DFT results

At the r2SCAN molecular dynamics level, the recoil ejection of F from the surface of fluorinated monoclinic HfO2(001), with 7.6 bridging F per nm² (8.735 eV F recoil perpendicular to and away from the surface, outermost site, 2 F–Hf surface bonds, cell area 1.06 nm², 0 K, one run) (remark: the fragment may still share charge with the slab where its flight was stopped) shows a force on fluorine directed back towards the surface at 55.83 fs of 0.40 eV/Å. According to r2SCAN molecular dynamics, the recoil ejection of F from the surface of HF/Si(100) at a coverage of 1.7 HF per nm² (starting from the clean p(2×2) buckled-dimer surface) (6.825 eV F recoil perpendicular to and away from the surface, outermost site, 1 F–Si surface bond, cell area 1.18 nm², 0 K, one run) has a force on fluorine directed back towards the surface at 6.76 fs of 3.88 eV/Å, a force on fluorine directed back towards the surface at 14.83 fs of 2.98 eV/Å, a force on fluorine directed back towards the surface at 23.83 fs of 2.18 eV/Å, a force on fluorine directed back towards the surface at 35.83 fs of 1.09 eV/Å and a force on fluorine directed back towards the surface at 49.33 fs of 0.55 eV/Å. According to r2SCAN molecular dynamics, the recoil ejection of F from the surface of rearranged form of amorphous SiO2 with F (kick along the outward normal to the F atom, which has 1 F-Si bond to the surface and is outermost, 1.45 nm² cell at 0 K, one trajectory after a recoil of 8.741 eV) (remark: a learned potential made the glass) has a force on fluorine directed back towards the surface at 5.93 fs of 4.86 eV/Å, a force on fluorine directed back towards the surface at 12.92 fs of 4.23 eV/Å, a force on fluorine directed back towards the surface at 21.68 fs of 2.85 eV/Å, a force on fluorine directed back towards the surface at 32.79 fs of 1.42 eV/Å, a force on fluorine directed back towards the surface at 46.16 fs of 0.66 eV/Å and a force on fluorine directed back towards the surface at 61.28 fs of 0.33 eV/Å. At the r2SCAN molecular dynamics level, the recoil ejection of F from the surface of fluorinated α-Al2O3(0001), with 15.3 bridging F per nm² (9.357 eV F recoil perpendicular to and away from the surface, outermost site, 2 F–Al surface bonds, cell area 1.37 nm², 0 K, one run) shows a force on fluorine directed back towards the surface at 5.65 fs of 3.83 eV/Å, a force on fluorine directed back towards the surface at 11.98 fs of 3.91 eV/Å, a force on fluorine directed back towards the surface at 18.1 fs of 3.18 eV/Å, a force on fluorine directed back towards the surface at 26.81 fs of 2.35 eV/Å, a force on fluorine directed back towards the surface at 37.33 fs of 1.42 eV/Å and a force on fluorine directed back towards the surface at 49.78 fs of 0.76 eV/Å.